Calculated properties

## Fe₂NiPdTe₈ (C2/m), constrained to the Fe₂PdPtTe₈ lattice
PBEsol results
mean distance to the nearest neighbour: 2.554 Å
mean distance from the Ni site to its 6 nearest neighbours: 2.596 Å

## Fe₅Co₆Ga (Cmmm), [001]–[010] shear strain: +2.25%
PBEsol results
mean distance to the nearest neighbour: 2.397 Å
shortest distance from Fe to its first shell of neighbours: 2.375 Å
longest distance from Fe to its first shell of neighbours: 2.473 Å

## CdGeZn₂O₄ (P2/m), constrained to the CdSnZn₂O₄ lattice
r2SCAN results
mean distance to the nearest neighbour: 2.224 Å
mean distance from the Ge site to its 6 nearest neighbours: 2.394 Å

## Mg₂CdSn₃O₆ (Cm), [100]–[010] shear strain: +4.5%
HSE06+D3 results
mean distance to the nearest neighbour: 2.054 Å
shortest distance from Sn to its first shell of neighbours: 2.085 Å
longest distance from Sn to its first shell of neighbours: 2.207 Å